Calculated properties

Pd16Se7 in No. 217 by r2SCAN => αV/3 at room temperature (r2SCAN, full QHA) 11.9 ppm/K, absolute ratio of negative- to positive-Grüneisen mode contributions to thermal expansion at room temperature, calculated with r²SCAN 4 %